{"formula": "SnSi3 (11-20) surface", "sg": "R3m, rhombohedral", "case": "8.1 Å film, hydrogen-capped", "xc": "DFT (PBE)", "ionization potential (IP) [eV]": 4.70}
{"formula": "c-boron monophosphide (110) surface", "case": "11.2 Å film", "xc": "DFT (r2SCAN)", "ionization potential (IP) [eV]": 5.74}